DFT results

[TeO(H3SiO4)(OH)4]⁻(aq), octahedral, singlet, ligand bound by 1 O, protonated at O ×3; ligand, in any protonation state: silicate
functional: B3LYP-D4/C-PCM with no outer waters
bond length from Te to the ligand's O: 2.013 Å
bond length from Te to oxo: 1.861 Å
shortest bond length from Te to hydroxide: 1.987 Å
longest bond length from Te to hydroxide: 1.999 Å